NV⁻ in strained 3C-SiC (ε = (+1, +1, 0)%, [¹³C] = 2.4%, [²⁹Si] = 1.05%)
functional: r2SCAN with broken-symmetry determinants
ES − ET: 0.19 eV